Calculated properties

Sc4Ir2Rh (R-3m), (0001) surface, 7.3 Å film
functional: HSE06
calculated bandgap energy: 0.00 eV

ZrHfS₃Te (Pm, no. 6), 2D sheet, 1-layer
functional: HSE06+D3
calculated bandgap energy: 0.60 eV

Ni₃Pt₂Ir₂ (C2/m, no. 12)
functional: HSE06
calculated bandgap energy: 0.00 eV

HfZrAg2 (Cmm2)
functional: PBEsol
calculated bandgap energy: 0.00 eV

NaScGe2O6 (C2/c)
functional: HISS
calculated bandgap energy: 6.72 eV

BiIn₂Au₂ (Cmc2₁, no. 36)
functional: HSE06
calculated bandgap energy: 0.00 eV

Al₇P₄Sb₂As (P1, no. 1)
functional: RS-DDH
calculated bandgap energy: 1.82 eV

In₃SeF₇ (P3m1, no. 156), 2D sheet, 2 layers thick
functional: HSE06+D3
calculated bandgap energy: 3.93 eV